- HfTaSe2Te2 in P2/m, sheet, 1 layer: HSEsol (remark: doubtful) work function 4.68 eV
- MnCuGa in P-62m, (10-10) surface, 14.1 Å film: PBEsol magnetic moment 1.06 μB per atom
- tantalum molybdenum boride TaMoB, (001) slab, thickness t ≈ 8 Å (ordered-cell indices), Ni substitution at the outermost Mo sites: HSE06 theoretical band gap 0.00 eV
- Al3As2InN2 in P3m1: PBEsol elastic Debye temperature 377.5 K
- W2Rh9Ga in P4/mmm, Si substituting for Ga, 1 in 4: PBEsol density of states within about 0.4 eV of the Fermi level 0.657 states/eV per atom
- HfNbInC in P-3m1, (11-20) surface, 8.1 Å film: r2SCAN density of states within about 0.2 eV of the Fermi level 0.630 states/eV per atom
- Pb2MoO5 in I4mm: r2SCAN+rVV10 median energy of the optical transitions 6.350 eV
- Pb4S3Se3Sn2 in P1, point defect Tl_Pb (site 4 of 4), 1 in every 8 substituted: r2SCAN (remark: doubtful) substitution energy 0.48 eV
- Hf5In3 in P63/mcm: vdW-DF-C09 density of states within about 0.4 eV of the Fermi level 0.862 states/eV per atom
- KH3Cu2Se2O10 in C2/m: r2SCAN lattice constant a 9.128 Å, lattice constant b 6.422 Å, lattice constant c 7.898 Å
- P2S6V in R3, two-dimensional structure, thickness 1 layer: PET-OMat-S+D3(BJ) (machine-learned potential) cleavage energy 0.35 J/m²
- N2OTi2 in Cmc21: TM electron effective mass 0.92 electron masses
- Ti3Ru intermetallic in Cmcm, (0 1 0) facet, thickness t = 17.7 Å: HSE12s (remark: doubtful: it includes the strain energy of another functional's geometry) surface energy 2.11 J/m²
- NiAg4Al5 in Pm, neutral Al vacancy (site 4 of 5), 40-atom cell: SG4 density of states within about 0.4 eV of the Fermi level 0.305 states/eV per atom
- tantalum tungsten molybdenum selenide TaWMo2Se8 in Cm, point defect Bi_Mo (site 1 of 2), 1 in every 4 substituted: LDA density of states within about 0.4 eV of the Fermi level 0.487 states/eV per atom
- MgRuCoSi in F-43m, neutral Ru-on-Co antisite, 32-atom cell: r2SCAN+rVV10 density of states within about 0.4 eV of the Fermi level 0.588 states/eV per atom
- S4Se4Sn3W in Cm, point defect Va_Se^0 (site 3 of 3), 24-atom supercell, referenced to the pure elements: PBEsol formation energy 1.19 eV
- C4NZr5 in C2/m, point defect Va_C^0 (site 1 of 2), 30 atoms per supercell: HSE06 density of states within about 0.4 eV of the Fermi level 0.193 states/eV per atom
- Zn8S4Se3Te in P3m1: DD-PBE0+SOC theoretical widest gap near the Fermi level 0.955 eV, theoretical gap between filled and empty levels 0.955 eV
- SrAgGa6 intermetallic in P4/mmm: r2SCAN formation energy -0.29 eV per atom
- tetragonal gadolinium niobate (1 0 1), thickness t = 9.4 Å: r2SCAN electron affinity 1.58 eV
- alpha-GeO8P2Sr, point defect Si_P, 1 in every 8 substituted: r2SCAN+D3(BJ) net spin moment of the cell 1 μB, largest spin moment on one atom 0.544 μB
- strontium nickel copper antimonide Sr2NiCuSb2 in P-6m2, point defect Va_Sb^0 (next to 3 Cu), 24 atoms per supercell: LDA (remark: doubtful) density of states within about 0.4 eV of the Fermi level 0.446 states/eV per atom
- Pt2AuZn6 in C2/m: MACE-MPA-0 (machine-learned potential) (remark: without LO-TO splitting) highest zone-center phonon 171 cm⁻¹
- Ag3AsK3Sb in R3m: LDA theoretical band gap 0.89 eV
- V7Ge in I4/mmm, (100) surface, 8.4 Å film: HSE06 theoretical band gap 0.00 eV
- Rh7Ga in Fm-3m, Si substituting for Ga, 1 in 4: HSE06 substitution energy -0.29 eV
- Fe4IrAl5, (110) film, about 8 Å thick, with Ga for the outermost Al: HSE12 (remark: doubtful) work function 4.84 eV
- silica in I-42d, point defect Fe_Si, 25% Fe substitution: WC (remark: doubtful: the cells may differ in a second way, such as a distortion that only some of them made, so their differences needn't come from the stated change) largest spin moment on one atom 3.132 μB
- Cu4Al3 intermetallic in R-3, point defect Al_Cu^0 (next to 6 Al and 8 Cu), 28 atoms per supercell: LDA density of states within about 0.4 eV of the Fermi level 0.267 states/eV per atom
- Pd2B in Pnnm, (010) surface, 10.2 Å film: SG4 density of states within about 0.2 eV of the Fermi level 0.293 states/eV per atom
- LiCrBr4 in P2/m: vdW-DF-C09 (remark: without LO-TO splitting) highest zone-center phonon 345 cm⁻¹